- alpha-MnMoO4-type chromium orthovanadate in C2/m: r²SCAN shortest Cr–neighbor distance in the first coordination shell 1.905 angstrom, distance from Cr to its farthest first-shell neighbor 2.059 angstrom
- Mo$_2$Cr$_3$C$_2$ in C2/m: r²SCAN shortest Cr–neighbor distance in the first coordination shell 2.018 angstrom, distance from Cr to its farthest first-shell neighbor 2.095 angstrom